Calculated properties

compound & functional & distance to the nearest Cu atom (at the easiest hop's saddle) [Å] & height above the clean surface's outermost atom (at the easiest hop's saddle) [Å] & Bader charge (at the easiest hop's saddle) [e] & magnitude of its Hirshfeld spin moment (at the easiest hop's saddle) [μB] \\
\hline
one Ti adatom on strained Cu(111) (εxx = εyy = +3%) & r2SCAN+rVV10 & 2.42 & 1.89 & 0.95 & 1.90 \\